Simulation summary

At the DFT-PBEsol level, InAlB2Sb4 (I-42m) shows an E_f of 0.36 eV/atom. According to DFT-PBEsol, Cu2FeGeSe4 (Pmn21) (remark: not the ground state) has an E_f of -0.18 eV/atom.